Simulation summary

formula  case  method  remark  result
aqueous cleavage of the Si-O bond of Si(OH)3-OAs(OH)2 (a cluster model of arsenic-doped oxide) by HF with H3O⁺  associative reaction path, 1 M etchant as a preformed complex, 3 added explicit waters  ωB97M-V/C-PCM//B3LYP-D4  this method missed its lab check; in ωB97M-V/SMD it lies below a neighboring minimum, so is no barrier from that side  Gibbs free energy change at 25 °C from the isolated reactants to the third transition state (transfer of hydrogen) 34.0 kJ/mol
aqueous-phase Ge–N bond scission by F⁻ in the model cluster Ge(OH)$_{3}$-NHGe(OH)$_{3}$ for the oxidised surface of germanium nitride  explicit solvation by 3 further H2O, 1 mol dm⁻³ etchant, by an associative mechanism  ωB97M-V/SMD//B3LYP-D4  this method missed its lab check; in ωB97M-V/SMD it lies below a neighboring minimum, so is no barrier from that side  Gibbs free energy change at 25 °C from the isolated reactants to the third transition state (transfer of hydrogen) 26.6 kJ/mol
cleavage of the Si–Si bond in the Si cluster model SiH$_{2}$F-SiH$_{3}$ by aqueous OH⁻  explicit solvation by 3 further H2O, 1 mol dm⁻³ etchant, by an associative mechanism  ωB97M-V/SMD//B3LYP-D4  this method missed its lab check; in ωB97M-V/SMD it lies below a neighboring minimum, so is no barrier from that side  Gibbs free energy change at 25 °C from the isolated reactants to the third transition state (transfer of hydrogen) -13.0 kJ/mol
the aqueous cleavage of the Si-N bond of Si(NH2)2(OH)-NHSiH3 (a cluster model of silicon nitride) by water (helped by F⁻)  3 further explicit waters, etchant at 1 mol/L, associative path  PBE0-D3(BJ)/SMD//B3LYP-D4  this method missed its lab check; in ωB97M-V/SMD it lies below a neighboring minimum, so is no barrier from that side  Gibbs free energy change at 25 °C from the isolated reactants to the third transition state (transfer of hydrogen) 47.8 kJ/mol; free energy of the H-transfer transition state TS4 relative to the isolated reactants at 25 °C 47.4 kJ/mol
cleavage of the Ga–As bond by HF in water for the GaCl$_{2}$(H$_{2}$O)-AsH$_{2}$ cluster model of GaAs  plus 3 explicit H2O, etchant conc. 1 M, route beginning with attachment of the incoming group to the metal  ωB97M-V/SMD//B3LYP-D4  this method missed its lab check; in ωB97M-V/SMD it lies below a neighboring minimum, so is no barrier from that side; includes the metal's uptake of water; the metal may hold too few waters  TS3 free energy vs. free reactants (Ga-As bond rupture, 25 °C) 6.0 kJ/mol
the aqueous cleavage of the Si-N bond of Si(OH)F2-NHSiH3 (a cluster model of silicon nitride) by H3PO4  3 further explicit waters, etchant at 1 mol/L, associative path  LC-ωPBE-D3(BJ)/SMD//B3LYP-D4  this method missed its lab check; no saddle was found, so a constrained structure stands in for it  TS3 free energy vs. free reactants (Si-N bond rupture, 25 °C) 18.7 kJ/mol
F⁻-promoted Si–O bond hydrolysis of the SiO$_{2}$ cluster model SiF$_{3}$-OSiH$_{3}$ in water  explicit solvation by 3 further H2O, 1 mol dm⁻³ etchant, by an associative mechanism  r2SCAN-D4/SMD//B3LYP-D4  this method missed its lab check; in ωB97M-V/SMD it lies below a neighboring minimum, so is no barrier from that side  free energy of the third transition state (2 hydrogen transfers) relative to the isolated reactants at 25 °C -14.6 kJ/mol; Gibbs free energy of the fifth transition state (3 H transfers) relative to the separated reactants at 25 °C 9.2 kJ/mol
the aqueous cleavage of the Si-N bond of SiH2(NH2)-NHSiH3 (a cluster model of hydrogen-rich nitride or polysilazane) by water  3 further explicit waters, in pure water, associative path  PBE0-D3(BJ)/SMD//B3LYP-D4  this method missed its lab check; in ωB97M-V/SMD it lies below a neighboring minimum, so is no barrier from that side  Gibbs free energy change at 25 °C from the isolated reactants to the third transition state (transfer of hydrogen) 13.6 kJ/mol
cleavage of the Si–O bond by HF in water for the SiF$_{3}$-OSiF$_{3}$ cluster model of SiO$_{2}$  explicit solvation by 3 further H2O, 1 mol dm⁻³ etchant, by an associative mechanism  PBE0-D3(BJ)/SMD//B3LYP-D4  this method missed its lab check; no saddle was found, so a constrained structure stands in for it  ΔG(TS3, Si–O cleavage + H transfer) vs. separated reactants at 25 °C 10.1 kJ/mol
wet chemical oxidation of the Ga-P bond in GaP (cluster model Ga(OH)$_{2}$(H$_{2}$O)-PH$_{2}$) by aqueous H$_{2}$O$_{2}$  3 more waters included explicitly, 1 mol dm⁻³ etchant, oxidation proceeds stepwise  ωB97M-V/C-PCM//B3LYP-D4  this method missed its lab check; in ωB97M-V/SMD it lies below a neighboring minimum, so is no barrier from that side; includes the metal's uptake of water; the metal may hold too few waters  TS3 free energy vs. free reactants (Ga-P bond rupture, 25 °C) -326.6 kJ/mol
cleavage of the Ga–As bond by H$_{3}$PO$_{4}$ in water for the Ga(OH)$_{2}$(H$_{2}$O)-AsH$_{2}$ cluster model of GaAs  no further explicit waters, etchant at 1 mol/L, a path on which the metal first binds the new group  r2SCAN-D4/SMD//B3LYP-D4  this method missed its lab check; no saddle was found, so a constrained structure stands in for it; includes the metal's uptake of water; the metal may hold too few waters  TS3 free energy vs. free reactants (Ga-As bond rupture, 25 °C) -10.1 kJ/mol
Ge–O scission in GeH$_{3}$-OH by HF(aq)  explicit solvation by 3 further H2O, 1 mol dm⁻³ etchant, by an associative mechanism  ωB97M-V/SMD//B3LYP-D4  this method missed its lab check; no saddle was found, so a constrained structure stands in for it  TS3 free energy vs. free reactants (Ge-O bond rupture, 25 °C) 11.4 kJ/mol
the aqueous cleavage of the Si-Si bond of Si(SiH3)2(OH)-SiH3 (a cluster model of silicon) by F⁻  2 further explicit waters, etchant at 1 mol/L, associative path  ωB97M-V/C-PCM//B3LYP-D4  this method missed its lab check; in ωB97M-V/SMD it lies below a neighboring minimum, so is no barrier from that side  Gibbs free energy change at 25 °C from the isolated reactants to the third transition state (transfer of hydrogen) 32.3 kJ/mol
Si(NHSiH$_{3}$)F$_{2}$-NHSiH$_{3}$ + HF reaction in water (Si–N bond breaking, silicon nitride cluster model)  explicit solvation by 3 further H2O, 1 mol dm⁻³ etchant, by an associative mechanism  PBE0-D3(BJ)/SMD//B3LYP-D4  this method missed its lab check; no saddle was found, so a constrained structure stands in for it  TS3 free energy vs. free reactants (Si-N bond rupture, 25 °C) 9.0 kJ/mol
Si–N bond cleavage in Si(OSiH$_{3}$)$_{2}$(NH$_{2}$)-NHSiH$_{3}$ (silicon oxynitride cluster model) by H2O in aqueous solution  in neat water with 3 additional explicit waters, associative route  PBE0-D3(BJ)/SMD//B3LYP-D4  this method missed its lab check; in ωB97M-V/SMD it lies below a neighboring minimum, so is no barrier from that side  TS3 free energy vs. free reactants (Si-N bond rupture, 25 °C) 17.5 kJ/mol
Hf(OH)$_{3}$-NHHf(OH)$_{3}$ + H$_{2}$O$_{2}$ reaction (aq, Hf–N cleavage, O–O retained, cluster model of oxidized Hf nitride surface)  plus 3 explicit H2O, etchant conc. 1 M, route beginning with attachment of the incoming group to the metal  ωB97M-V/C-PCM//B3LYP-D4  this method missed its lab check; no saddle was found, so a constrained structure stands in for it; includes the metal's uptake of water; the metal may hold too few waters; forms with a further bridge, which can be much lower, were left out  TS3 free energy vs. free reactants (Hf-N bond rupture, 25 °C) -127.3 kJ/mol
hydrolytic scission by liquid water of the silicon–nitrogen bond in SiH(NH$_{2}$)$_{2}$-NHSiH$_{3}$ (a cluster representing hydrogen-rich nitride or polysilazane)  in neat water with 3 additional explicit waters, associative route  ωB97M-V/C-PCM//B3LYP-D4  this method missed its lab check; in ωB97M-V/SMD it lies below a neighboring minimum, so is no barrier from that side  Gibbs free energy change at 25 °C from the isolated reactants to the third transition state (transfer of hydrogen) 27.4 kJ/mol
Ge–Ge bond scission in GeH$_{2}$(GeH$_{3}$)-GeH$_{3}$ (Ge cluster model) by aqueous HF$_{2}$⁻ in the presence of NH$_{4}$⁺  direct mechanism with no adduct intermediate, 3 additional explicit waters, preformed etchant complex at 1 mol/L  PBE0-D3(BJ)/SMD//B3LYP-D4  this method missed its lab check; in ωB97M-V/SMD it lies below a neighboring minimum, so is no barrier from that side  Gibbs free energy change at 25 °C from the isolated reactants to the third transition state (transfer of hydrogen) 152.7 kJ/mol
TaO(OH)$_{2}$-NHTaO(OH)$_{2}$ + H$_{2}$O$_{2}$ reaction (aq, Ta–N cleavage, O–O retained, cluster model of oxidized Ta nitride surface)  plus 3 explicit H2O, etchant conc. 1 M, route beginning with attachment of the incoming group to the metal  ωB97M-V/C-PCM//B3LYP-D4  this method missed its lab check; no saddle was found, so a constrained structure stands in for it; includes the metal's uptake of water; the metal may hold too few waters; forms with a further bridge, which can be much lower, were left out  TS3 free energy vs. free reactants (Ta-N bond rupture, 25 °C) -90.1 kJ/mol
acid hydrolysis of the Si–C bond in the low-k organosilicate cluster model SiF$_{3}$-CH$_{3}$ by aqueous H$_{3}$O⁺  explicit solvation by 3 further H2O, 1 mol dm⁻³ etchant, by an associative mechanism  LC-ωPBE-D3(BJ)/SMD//B3LYP-D4  this method missed its lab check; in ωB97M-V/SMD it lies below a neighboring minimum, so is no barrier from that side; probably too high, as the hydronium must stay beside the bond  TS3 free energy vs. free reactants (Si-O bond rupture, 25 °C) 99.9 kJ/mol
aqueous cleavage of the Si-Si bond of SiH(OH)-SiH2 in the ring SiH(OH)(SiH2)4 (a cluster model of amorphous silicon) by HF  explicit solvation by 3 further H2O, 1 mol dm⁻³ etchant, by an associative mechanism  r2SCAN-D4/SMD//B3LYP-D4  this method missed its lab check; in ωB97M-V/SMD it lies below a neighboring minimum, so is no barrier from that side  Gibbs free energy change at 25 °C from the isolated reactants to the third transition state (transfer of hydrogen) 40.5 kJ/mol
Si(NH₂)₃-NHSi(OH)₃ + H₃PO₄ reaction in water (Si–N bond breaking, silicon nitride cluster model)  microsolvated by 3 extra waters, 1 mol/L etchant, associative route  ωB97M-V/SMD//B3LYP-D4  this method missed its lab check; in ωB97M-V/SMD it lies below a neighboring minimum, so is no barrier from that side  Gibbs free energy change at 25 °C from the isolated reactants to the third transition state (transfer of hydrogen) -43.5 kJ/mol
the aqueous cleavage of the Ga-P bond of Ga(OH)2(H2O)-PH2 (a cluster model of GaP) by HCl  3 further explicit waters, etchant at 1 mol/L, its parts already together, a path on which the metal first binds the new group  DLPNO-CCSD(T)/CBS//B3LYP-D4 plus ωB97M-V/SMD solvation  this method missed its lab check; in ωB97M-V/SMD it lies below a neighboring minimum, so is no barrier from that side; includes the metal's uptake of water; the metal may hold too few waters  TS3 free energy vs. free reactants (Ga-P bond rupture, 25 °C) -33.3 kJ/mol
cleavage of the Ta–O bond by aqueous H$_{2}$PO$_{4}$⁻ in the TaO(OH)$_{2}$-OTaO(OH)$_{2}$ cluster model of Ta$_{2}$O$_{5}$  plus 3 explicit H2O, etchant conc. 1 M, route beginning with attachment of the incoming group to the metal  ωB97M-V/C-PCM//B3LYP-D4  this method missed its lab check; in ωB97M-V/SMD it lies below a neighboring minimum, so is no barrier from that side; includes the metal's uptake of water; the metal may hold too few waters; forms with a further bridge, which can be much lower, were left out  TS3 free energy vs. free reactants (Ta-O bond rupture, 25 °C) -62.1 kJ/mol
aqueous Si-N acid hydrolysis of Si(NH$_{2}$)$_{2}$F-NHSiH$_{3}$ (SiN cluster model) with H$_{3}$O⁺  explicit solvation by 3 further H2O, 1 mol dm⁻³ etchant, by an associative mechanism  PBE0-D3(BJ)/SMD//B3LYP-D4  this method missed its lab check; in ωB97M-V/SMD it lies below a neighboring minimum, so is no barrier from that side  free energy of the third transition state (2 hydrogen transfers) relative to the isolated reactants at 25 °C -25.9 kJ/mol
Si(OH)F$_{2}$-NHSiH$_{3}$ + HF reaction in water (Si–N bond breaking, silicon nitride cluster model)  explicit solvation by 3 further H2O, 1 mol dm⁻³ etchant, by an associative mechanism  DLPNO-CCSD(T)/CBS//B3LYP-D4 plus ωB97M-V/SMD solvation  this method missed its lab check; no saddle was found, so a constrained structure stands in for it  TS3 free energy vs. free reactants (Si-N bond rupture, 25 °C) -5.7 kJ/mol
Si–O bond cleavage in SiH$_{2}$(OSiH$_{3}$)–OSiH$_{3}$ (HSQ cluster model) by H$_{3}$PO$_{4}$ in aqueous solution  explicit solvation by 3 further H2O, 1 mol dm⁻³ etchant, by an associative mechanism  LC-ωPBE-D3(BJ)/SMD//B3LYP-D4  this method missed its lab check; in ωB97M-V/SMD it lies below a neighboring minimum, so is no barrier from that side  TS3 free energy vs. free reactants (Si-O bond rupture, 25 °C) 53.6 kJ/mol
aqueous-phase F⁻ attack that cleaves the Si–N bond of the SiN_x model cluster Si(OH)$_{3}$-NH$_{2}$  1 further explicit water, etchant at 1 mol/L, associative path  PBE0-D3(BJ)/SMD//B3LYP-D4  this method missed its lab check; in ωB97M-V/SMD it lies below a neighboring minimum, so is no barrier from that side; with so few waters the separated reactants lie too high, so the etchant seems too reactive  Gibbs free energy change at 25 °C from the isolated reactants to the third transition state (transfer of hydrogen) 2.5 kJ/mol
aqueous cleavage of the Si-N bond of Si(OH)2-NH in the ring Si(OH)2NH(SiH2NH)2 (a cluster model of silicon nitride) by F⁻  explicit solvation by 3 further H2O, 1 mol dm⁻³ etchant, by an associative mechanism  PBE0-D3(BJ)/SMD//B3LYP-D4  this method missed its lab check; in ωB97M-V/SMD it lies below a neighboring minimum, so is no barrier from that side  ΔG(TS3, Si–N cleavage + H transfer) vs. separated reactants at 25 °C 60.7 kJ/mol
cleavage of the Si–O bond by NH$_{3}$ in water for the SiF$_{3}$-OSi(OH)$_{3}$ cluster model of SiO$_{2}$  explicit solvation by 3 further H2O, 1 mol dm⁻³ etchant, by an associative mechanism  LC-ωPBE-D3(BJ)/SMD//B3LYP-D4  this method missed its lab check; in ωB97M-V/SMD it lies below a neighboring minimum, so is no barrier from that side  free energy of the third transition state (2 hydrogen transfers) relative to the isolated reactants at 25 °C 4.9 kJ/mol; free energy of the H-transfer transition state TS4 relative to the isolated reactants at 25 °C 1.6 kJ/mol
cleavage of the Ge–O bond by H$_{3}$PO$_{4}$ in water for the GeCl(OH)$_{2}$-OGeH$_{3}$ cluster model of GeO$_{2}$  explicit solvation by 3 further H2O, 1 mol dm⁻³ etchant, by an associative mechanism  ωB97M-V/SMD//B3LYP-D4  this method missed its lab check; in ωB97M-V/SMD it lies below a neighboring minimum, so is no barrier from that side  TS3 free energy vs. free reactants (Ge-O bond rupture, 25 °C) 29.1 kJ/mol
aqueous cleavage of the Ge-Ge bond of Ge(GeH3)(OH)2-GeH3 (a cluster model of germanium) by HF with H3O⁺  associative reaction path, 1 M etchant as a preformed complex, 3 added explicit waters  ωB97M-V/SMD//B3LYP-D4  this method missed its lab check; in ωB97M-V/SMD it lies below a neighboring minimum, so is no barrier from that side  free energy of the third transition state (2 hydrogen transfers) relative to the isolated reactants at 25 °C 128.9 kJ/mol